Calculated properties

According to r2SCAN+D3(BJ)-ATM, the (010) surface of In4AsSb3 (C2/m) (6.2 Å film) (remark: doubtful) has a density of states within about 0.2 eV of the Fermi energy of 0.527 states/eV per atom.
At the r2SCAN+SOC level, the Pt₄AuCu (1 1 0) surface (P4/mmm) (7.8 Å slab) shows a density of states within about 0.2 eV of the Fermi energy of 0.999 states/eV per atom.
At the r2SCAN meta-GGA level, a (001) slab of HfTi₂Sb (approximately 8 Å thick, indexed in the ordered unit cell, with Ta on the outermost Ti sites) shows a density of states within about 0.2 eV of the Fermi energy of 0.896 states/eV per atom.
According to r2SCAN meta-GGA, NbMo₆ (R-3m) has a density of states within about 0.2 eV of the Fermi energy of 0.488 states/eV per atom.
According to r2SCAN+D3(BJ), the Hf₅N₄ (1 0 0) surface (I4/m) (3.5 Å slab) has a density of states within about 0.2 eV of the Fermi energy of 0.590 states/eV per atom.
According to DFT (PBEsol), the Ti₅MoC₆ (0 1 0) surface (C2/m) (4.6 Å slab) has a density of states within about 0.2 eV of the Fermi energy of 0.566 states/eV per atom.
At the HSE06 hybrid DFT level, a (100) slab of ZrTiAg (approx. thickness 9 Å, Cu instead of the outermost Ag) shows a density of states within about 0.2 eV of the Fermi energy of 0.550 states/eV per atom, a spin polarization near the Fermi level of 11.69 % and a largest atomic spin magnetic moment of 1.331 μ_B.
According to DFT (PBEsol), the LaRuZn (10-10) surface (P-62m) (18.0 Å slab) has a density of states within about 0.2 eV of the Fermi energy of 0.522 states/eV per atom.